formula & symmetry & case & functional & remark & result \\
\hline
amorphous Si$_{2}$N$_{2}$O surface terminated with 1.7 NH$_{2}$, 3.4 OH and 3.4 NH groups per nm² & - & PCl3 adsorbed, in-plane cell area 1.18 nm², pressure of the gas 10 Pa & transition-state theory on rev-vdW-DF2//r2SCAN+rVV10 & not checked against measurements; one patch of a glass that a learned potential made; the slab has a lower form & common logarithm of the fraction of sites occupied by the intact molecule at equilibrium at 250 °C, disregarding reactions -8.0 \\
TiN(001)/m-HfO$_{2}$(010)/TiN(001) (+3.7 O/nm²) & - & Hf atom (bonded to 6 O at 2.06 to 2.19 Å; 2.6 Å from the defect's centre; 2.9 Å into the monoclinic HfO2(010) from the electrode's outer plane) at interstitial H (2.2 Å into the monoclinic HfO2(010) from the electrode's outer plane) in a stack & r2SCAN ΔSCF & atoms' shifts narrowly missed their lab check; one small model of the interface; the oxide's binding energies are probably too high & E$_{B}$^F(Hf 4f, solid) − E$_{B}$^V(Hf 4f, HfF$_{4}$ gas) -8.14 eV \\
H-passivated 4H-SiC(0001) surface with bilayer steps & - & reaction SiH2(g) + H* → SiH3* (insertion in a surface bond) at a surface C atom at a step's edge, surface cell area 2.62 nm² & ωB97M-V//r2SCAN+rVV10 with a CCSD(T) cluster correction & not checked against measurements; a barrierless path may exist & forward reaction barrier from the adsorbed state 0.84 eV; backward reaction barrier 2.87 eV; energetic span of the reaction path (largest rise from any state to a later one) 0.84 eV \\
O loss from MoO(N(CH$_{3}$)$_{2}$)* on the Mo(110) facet giving Mo(N(CH$_{3}$)$_{2}$)* + O* & - & - & RPBE//rev-vdW-DF2 & no saddle, as the path falls straight to the products & barrier along the proposed path, relative to the adsorbed reactant 0.36 eV \\
wurtzite ZnO & P63mc & vanadium (V, which isn't a vacancy) on Zn's site, with the pure elements as reservoirs & r2SCAN with HSE06 band edges & not checked against measurements & formation energy ΔE$_{f}$ with the Fermi level at the center of the bandgap -2.89 eV; lowest-formation-energy charge state at midgap 2 e \\
beta-Si3N4 & P63/m & Cd on Si's site, net spin 1 μB at charge +1 and 2 μB at charge 0 & r²SCAN & the spin is unsure; a lower electronic state was found; one vibration describes it poorly; one charge would lose its carrier to a band; from an extrapolated curve; such values missed their lab check & electron–phonon coupling strength (Huang–Rhys factor) in charge state +1, from the geometry of charge state 0 76 \\
amorphous RuO$_{2}$ film on Ru(0001) bearing 3.8 OH/nm² (model of the native oxide on Ru) & - & reaction Hf(NMe2)4 → C8H23HfN4* + H* (by C-H scission; Hf(NMe2)4 = tetrakis(dimethylamido)hafnium) at a full inhibitor layer of aniline (bound by aniline + OH* → C6H6N* + H2O; 3.8 per nm²), less one molecule per cell,, 1.57 nm² surface unit cell & r2SCAN+rVV10 & its electronic state is in doubt; one patch of a glass that a learned potential made & Bader partial charge on the reacting Ru atom in the transition-state structure 1.54 e; Bader partial charge on the reacting O atom in the transition-state structure -0.89 e; Bader partial charge on the reacting C atom in the transition-state structure 0.37 e; Bader partial charge on the reacting H atom in the transition-state structure 0.34 e \\
loss of one O atom from adsorbed RuO$_{3}$ to the Ru(0001) surface, leaving RuO$_{2}$* and O*, at a CO precoverage of 7.9 per nm² & - & 1.02 nm² surface supercell & harmonic transition-state theory on optB88-vdW//rev-vdW-DF2 & the same calculation in rev-vdW-DF2 missed its lab check on clean surfaces' barriers; any barrier to entering the layer is left out & common logarithm of the reaction probability per surface collision from the gas phase at 300 °C, layer blocking not included 0.0 \\
O interstitial in amorphous In-Ga-Zn-O (In:Ga:Zn = 1:1:2) & - & at a site where it rests at charge 0 as a peroxide ion, with O bonded to Ga at 1.97 Å, Ga at 2.05 Å, and O bonded to Ga at 1.92 Å, Zn at 1.95 Å, Fermi level at the conduction band minimum, against ½O2 & HSE06 (relaxed in HSE06) & a learned potential made the glass; not checked against measurements, and a related check on crystals missed; one site in one model; includes a lasting rearrangement of the glass & formation energy of the defect in the -1 charge state 0.42 eV; formation energy of the defect in the -2 charge state -0.78 eV \\
adsorbed Cu atom (Cu_ad) on free-standing monolayer 1T-SnS$_{2}$ & - & - & dielectric-dependent range-separated hybrid r2SCAN & depends on the cell's size; such values missed their lab check & (0/-) level relative to the valence band maximum 3.03 eV; (0/-) level's depth below the conduction band minimum 0.56 eV; (0/-1) charge transition level relative to the vacuum level -5.00 eV \\
amorphous HfO$_{2}$ with 6.7 OH/nm² & - & reaction BuSH → SBu* + H* (by S-H scission; BuSH = butanethiol), 1.19 nm² surface unit cell & r2SCAN+rVV10 & one patch of a glass that a learned potential made; the product is barely a minimum & H–O bond length of the newly formed bond in the product 1.10 Å; S–Hf bond length of the newly formed bond in the product 2.68 Å \\
amorphous oxide with a metal composition of In:Ga:Zn = 2:2:1 & - & O atom (bonded to 2 In and 1 Ga at 1.86 to 2.19 Å), quenched, defect-free, sample ID 8 & LAK on r2SCAN geometries & such values missed their lab check; a learned potential made the glass; the sign means little, as η is near 1 & electric quadrupole coupling constant C_Q of the O-17 nucleus -3.83 MHz \\
amorphous In-Zn oxide (In:Zn = 1:5) & - & Zn atom (bonded to 4 O; 2.94 Å from the defect) at interstitial H (charge -1; as H on metal; nearest metals Zn at 1.6 Å, Zn at 1.9 Å, Zn at 2.4 Å, Zn at 2.4 Å and Zn at 2.9 Å) & HSE06 on r2SCAN geometries & such values missed their lab check; a learned potential made the glass; usually not the lowest form at this charge; the sign means little, as η is near 1 & C_Q(⁶⁷Zn) -36.1 MHz \\
clean a-InGaZnO$_{4}$ slab & - & Cl atom (bonded to Ga of the surface) of reacted SiHCl3 (split into Cl2HSi (on O and Zn) and Cl (on Ga)), coverage 0.86 × 10¹⁴ cm⁻² & r2SCAN on r2SCAN+rVV10 geometries & one small patch, and a learned potential made the glass; other products may be lower & ground-state Bader charge of Cl -0.58 e; net Bader charge of the core-ionized chlorine atom, core-hole charge included 0.12 e; extra electrons in the adsorbate's Bader volumes with the core hole relative to the ground state (overestimate of charge transfer) 0.27 \\
reaction TaCp(CO)3* → Ta(CO)3* + (Cp)* on Al-terminated Al3Ta(110) & - & - & RPBE//rev-vdW-DF2 & this method puts whole depositions too far uphill & reaction energy at infinite separation of the adsorbed species -0.37 eV \\
a free-standing (011) film of 8 cation layers cut from polar orthorhombic (Pca21) ZrO2 & - & polar axis c, with 1 NH3 taken up on each face per 38 Å² cell & one-shot HSE06 on r2SCAN+rVV10 orbitals and geometries & not checked against measurements; includes the effect of the field from its faces' net charge; it may have no barrier to the lower form; rough, as the bare film leaves this phase; only metastable & adsorption energy per NH$_{3}$ relative to the bare film (negative if favorable) -0.140 eV \\